Computed values

O vacancy complexed with 2 H near the Al2O3/Ga-terminated GaAs(001) heterointerface, 0.1 Å into the amorphous Al2O3 from interface 1, the upper cation-terminated (001) face of GaAs against Al2O3; HISS (remark: one site in one model; includes a wider rearrangement of the stack; a lower structure may be missing; not checked against measurements); Eb relative to 2 free H atoms (positive if bound), at fixed charge q = +2: 3.71 eV; E_bind (positive = bound) referenced to 2 H atoms in vacuum, EF = (E_VBM + E_CBM)/2 of GaAs: 3.71 eV
an N vacancy with added 2 H near the interface of Al2O3 on GaN(0001), 0.9 Å into the GaN from interface 2, the N face, (000-1), of GaN against Al2O3; r²SCAN (remark: one site in one model; includes a wider rearrangement of the stack; the defect moves or rebonds away from this site; an unsure charge correction; not checked against measurements); Eb relative to 2 free H atoms (positive if bound), at fixed charge q = +3: 5.68 eV
near-interface O vacancy complexed with 2 H atoms at Al2O3/Ge(001), 0.4 Å into the amorphous Al2O3 from interface 1, the upper (001) face of germanium against Al2O3; HSE (remark: one site in one model; includes a wider rearrangement of the stack; its rebonding leaves an atom further out short of a bond; not checked against measurements); energy to remove 2 H atoms to the free-atom limit, Fermi level at the top of the Ge valence band: 5.78 eV
O vacancy with added 2 H near the interface of SiO2 on Si(001) (model 3), located in Si, interface 1 at a distance of 0.3 Å; HISS (remark: one site in one model; not checked against measurements); Eb relative to 2 free H atoms (positive if bound), at fixed charge q = 0: 5.14 eV; energy to remove 2 H atoms to the free-atom limit, Fermi level at the top of the Si valence band: 5.14 eV; binding energy relative to 2 free H atoms (positive if bound), Fermi level at mid-gap of Si: 5.14 eV; binding energy relative to 2 atomic H (positive if bound), EF = E_VBM + Eg of Si: 5.14 eV
near-interface O vacancy complexed with 2 H atoms at HfSiO4/Si(001), 0.4 Å into the amorphous HfSiO4 from interface 1, the upper (001) face of silicon against HfSiO4; r²SCAN (remark: one site in one model; the passivant doesn't stay bonded at the defect; not checked against measurements); Eb relative to 2 free H atoms (positive if bound), at fixed charge q = 0: 4.59 eV; binding energy relative to 2 free H atoms (positive if bound), Fermi level at mid-gap of Si: 4.59 eV; binding energy relative to 2 atomic H (positive if bound), EF = E_VBM + Eg of Si: 4.59 eV
O vacancy with 2 added H atoms near the amorphous HfO2/amorphous SiO2 interface, within non-crystalline HfO2, 1.2 Å from interface no. 1; r²SCAN (remark: one site in one model; not checked against measurements); Eb relative to 2 free H atoms (positive if bound), at fixed charge q = 0: 5.98 eV; total detachment energy of 2 H to free atoms, Fermi level at the conduction band edge of amorphous HfO2: 5.98 eV
an O vacancy with added 2 H near the interface of amorphous Al2O3 on amorphous SiO2, 0.5 Å into the amorphous SiO2 from interface 1; HSE (remark: one site in one model; the passivant doesn't stay bonded at the defect; a nearby site is lower; a lower state of another sort isn't counted; not checked against measurements); Eb relative to 2 free H atoms (positive if bound), at fixed charge q = +1: 4.41 eV
an N vacancy with added 2 H near the interface of Si3N4 on the polar faces of Al0.25Ga0.75N, 1.2 Å into the amorphous Si3N4 from interface 1, the metal face, (0001), of Al0.25Ga0.75N against Si3N4; HSE (remark: one site in one model; not checked against measurements); Eb relative to 2 free H atoms (positive if bound), at fixed charge q = +2: 5.60 eV; Eb relative to 2 free H atoms (positive if bound), at fixed charge q = +1: 5.38 eV; Eb relative to 2 free H atoms (positive if bound), at fixed charge q = 0: 4.34 eV; Eb relative to 2 free H atoms (positive if bound), at fixed charge q = -1: 4.46 eV; E_bind (positive = bound) referenced to 2 H atoms in vacuum, EF = (E_VBM + E_CBM)/2 of Al0.25Ga0.75N: 5.38 eV; binding energy relative to 2 free H atoms (positive if bound), Fermi level at the CBM of Al0.25Ga0.75N: 4.46 eV
V_O + 2H defect close to the orthorhombic Hf0.5Zr0.5O2(100)/amorphous SiO2 interface, located 1.8 Å inside the orthorhombic Hf0.5Zr0.5O2 layer from interface 1; r²SCAN (remark: one site in one model; the defect moves or rebonds away from this site; the passivant doesn't stay bonded at the defect; not checked against measurements); binding energy (positive if bound) relative to 2 free H atoms (Fermi level at the VBM of orthorhombic Hf0.5Zr0.5O2): 8.80 eV; binding energy (positive if bound) relative to 2 free H atoms (Fermi level at mid-gap of orthorhombic Hf0.5Zr0.5O2): 4.35 eV
Ga vacancy with added 2 H near the interface of pseudomorphic Al0.25Ga0.75N on GaN(0001), 4.2 Å into the Al0.25Ga0.75N from interface 1, the Ga face, (0001), of GaN against Al0.25Ga0.75N; HSE (remark: one site in one model; the defect moves or rebonds away from this site; a broken-symmetry spin state; not checked against measurements); energy to remove 2 H atoms to the free-atom limit, Fermi level at the top of the GaN valence band: 7.66 eV
ordinary Si-Si bond with 2 additional hydrogen atoms close to the interface between SiO2 and Si0.75Ge0.25(001) coherently strained to Si, d_int = 1.6 Å (in Si0.75Ge0.25, from interface #1); HISS (remark: one site in one model; includes a wider rearrangement of the stack; its depth differs with its charge; not checked against measurements); Eb relative to 2 free H atoms (positive if bound), at fixed charge q = 0: 4.45 eV; energy to remove 2 H atoms to the free-atom limit, Fermi level at the top of the Si0.75Ge0.25 valence band: 4.45 eV; E_bind (positive = bound) referenced to 2 H atoms in vacuum, EF = (E_VBM + E_CBM)/2 of Si0.75Ge0.25: 4.45 eV; binding energy relative to 2 free H atoms (positive if bound), Fermi level at the CBM of Si0.75Ge0.25: 4.45 eV
In vacancy with 2 added H atoms near the amorphous HfO2/amorphous In2O3 interface, within non-crystalline In2O3, 3.0 Å from interface no. 1; HSE (remark: one site in one model; includes a wider rearrangement of the stack; not checked against measurements); Eb relative to 2 free H atoms (positive if bound), at fixed charge q = +3: 8.98 eV; Eb relative to 2 free H atoms (positive if bound), at fixed charge q = +1: 9.13 eV; Eb relative to 2 free H atoms (positive if bound), at fixed charge q = 0: 7.93 eV; Eb relative to 2 free H atoms (positive if bound), at fixed charge q = -1: 8.25 eV; total binding energy with respect to 2 isolated H atoms (positive = stable), Fermi level at the a-In2O3 valence band edge: 10.90 eV; E_bind(2 H) referenced to free atoms, positive for binding, at EF = midgap of a-In2O3: 9.13 eV
As vacancy complexed with 2 H near the Al2O3/As-terminated In0.5Ga0.5As(001) heterointerface, 1.1 Å below the upper Al2O3/As-terminated In0.5Ga0.5As(001) interface (interface 1), in the In0.5Ga0.5As; HSE (remark: one site in one model; not checked against measurements); Eb relative to 2 free H atoms (positive if bound), at fixed charge q = +1: 4.91 eV; Eb relative to 2 free H atoms (positive if bound), at fixed charge q = 0: 4.91 eV; Eb relative to 2 free H atoms (positive if bound), at fixed charge q = -1: 5.25 eV; energy to remove 2 H atoms to the free-atom limit, Fermi level at the top of the In0.5Ga0.5As valence band: 4.58 eV; E_bind (positive = bound) referenced to 2 H atoms in vacuum, EF = (E_VBM + E_CBM)/2 of In0.5Ga0.5As: 4.91 eV; binding energy relative to 2 free H atoms (positive if bound), Fermi level at the CBM of In0.5Ga0.5As: 4.91 eV
regular C–C bond carrying 2 additional H atoms, near the interface of SiO2 on the polar faces of SiC (4H), structural model 4, interface 1 (SiO2 on the silicon face, (0001), of 4H-SiC), 1.1 Å into the 4H-SiC; r²SCAN (remark: one site in one model; the passivant doesn't stay bonded at the defect; its depth differs with its charge; not checked against measurements); binding energy (positive if bound) relative to 2 free H atoms (Fermi level at the VBM of 4H-SiC): 4.82 eV
an O vacancy with added 2 H near the interface of Si4O5N2 on Si(001), 1.5 Å into the amorphous Si4O5N2 from interface 1; r²SCAN (remark: one site in one model; not checked against measurements); Eb relative to 2 free H atoms (positive if bound), at fixed charge q = 0: 4.83 eV; energy to remove 2 H atoms to the free-atom limit, Fermi level at the top of the Si valence band: 4.83 eV; binding energy relative to 2 free H atoms (positive if bound), Fermi level at mid-gap of Si: 4.83 eV; binding energy relative to 2 atomic H (positive if bound), EF = E_VBM + Eg of Si: 4.83 eV